DFT results

Formula & Symmetry & Case & Theory & Result & experimental value \\
\hline
hexagonal NW & P6_3mc & +0.8% biaxial strain in the (0001) plane & r2SCAN & unit-cell edge length a 5.774 Å; unit-cell edge length c 5.718 Å; crystal density 15.92 g/cm3; avg. NN distance rNN 2.172 Å; shortest N–X distance (X in the first shell) 2.155 Å; longest N–X distance (X = first-shell neighbor) 2.239 Å & unstrained NW (hexagonal, P-6m2): density 15940 kg/m³ \\
Nb5MoRu4 & P4/mmm & - & r2SCAN & unit-cell edge length a 3.198 Å; unit-cell edge length c 15.62 Å; crystal density 10.03 g/cm3; avg. NN distance rNN 2.734 Å & - \\